Calculated properties

Task: estimate the r2SCAN+rVV10 on r2SCAN geometries result for one impact of a neutral 50 eV Ar atom on F/Si(100) at a coverage of 13.5 atoms/nm² (starting from the clean p(2×2) buckled-dimer surface) (incident along the normal, aimed at a point 0.1 Å from the middle of the widest gap between the top atoms, on a line that passes 1.44 Å from F 0.5 Å below the top and 0.89 Å from Si 3.5 Å below the top, slab at 0 K, at the moment of the greatest force on the projectile) (remark: not checked against measurements; one trajectory, not a mean).
Answer: E_pot − E_pot(slab at rest, projectile at ∞) 23.85 eV

Q: What does r2SCAN+rVV10 on r2SCAN geometries give for one impact of a neutral 25 eV Ar atom on α-cristobalite SiO2(101) with 4.9 single silanols per nm² (incident along the normal, aimed at a point 0.1 Å from the highest Si atom, on a line that passes 0.87 Å from O at the top and 1.68 Å from H 0.1 Å above the top, slab at 0 K, at the moment of the greatest force on the projectile) (remark: not checked against measurements; one trajectory, not a mean)?
A: The E_pot − E_pot(slab at rest, projectile at ∞) is 6.53 eV.

Task: estimate the r2SCAN+rVV10 on r2SCAN geometries result for one impact of a neutral 15 eV Ar atom on chlorinated monoclinic HfO2(-111) (2.3 terminal Cl nm⁻², 6.9 bridging Cl nm⁻²) (incident along the normal, aimed at a point 0.1 Å from the highest Hf atom, on a line that passes 0.10 Å from Hf at the top and 1.27 Å from O 1.5 Å below the top, slab at 0 K, at the moment of the greatest force on the projectile) (remark: not checked against measurements; one trajectory, not a mean).
Answer: E_pot − E_pot(slab at rest, projectile at ∞) 10.15 eV